Calculated properties

initially bare Si(111), with adatoms and rest atoms (2×2), after adsorbing 15.6 Cl per nm², removal of one surface atom as SiCl4(g), 1.53 nm² cell by RPBE//r2SCAN+rVV10 (remark: not checked against measurements; a rebuilt layer, which a real surface needn't reach; an upper bound) -> energy of removal at the most favourable site found, using surface ligands where any are needed -0.17 eV